Formula & Symmetry & System & Functional & Result \\
\hline
GaAl2N3 & #44 & +0.75% uniaxial strain along [001] & r2SCAN & longest distance from Ga to its first shell of neighbours 1.963 Å; mean transverse strain -0.262 % \\
TiV2Ga3 & #65 & +1.2% uniaxial strain along [010] & r2SCAN & longest distance from Ga to its first shell of neighbours 2.807 Å; mean transverse strain -0.451 % \\
ScIn2GaN4 & #12 & +3% biaxial strain in the (010) plane & r2SCAN & longest distance from Ga to its first shell of neighbours 2.344 Å; strain normal to the (010) plane -1.520 % \\
Ga3NP2 & #44 & +1.6% biaxial strain in the (001) plane & PBEsol & longest distance from Ga to its first shell of neighbours 2.353 Å; strain normal to the (001) plane -1.653 % \\
Ga3AlSb4 & Amm2 & -1.2% uniaxial strain along [001] & HSE06 & longest distance from Ga to its first shell of neighbours 2.659 Å; mean transverse strain 0.370 % \\
Al3GaO4 & #1 & -2.4% uniaxial strain along [001] & r2SCAN & longest distance from Ga to its first shell of neighbours 1.942 Å; mean transverse strain 0.796 % \\
Ga3AlPAs3 & #38 & -0.75% biaxial strain in the (001) plane & HSE06 & longest distance from Ga to its first shell of neighbours 2.459 Å; strain normal to the (001) plane 0.654 % \\
GaAl4PAs4 & #44 & - & r2SCAN & longest distance from Ga to its first shell of neighbours 2.456 Å \\
GeGa2O4 & #40 & +2% biaxial strain in the (010) plane & r2SCAN & longest distance from Ga to its first shell of neighbours 1.906 Å; strain normal to the (010) plane -1.581 % \\
InGa3As2Sb2 & #38 & at 8 GPa & r2SCAN & longest distance from Ga to its first shell of neighbours 2.551 Å; change in volume -10.38 % \\
InAl3Ga3P4Sb3 & Cm & -3% biaxial strain in the (001) plane & HSE06 & longest distance from Ga to its first shell of neighbours 2.601 Å; strain normal to the (001) plane 2.316 % \\
GaAl3N4 & Amm2 & -0.5% biaxial strain in the (001) plane & r2SCAN & longest distance from Ga to its first shell of neighbours 1.946 Å; strain normal to the (001) plane 0.531 % \\